[ωB97X-D3(BJ)] gaseous Zr(OMe)4(NCMe), name: (acetonitrile)tetramethoxozirconium: max. bond angle O-Zr-O = 116 °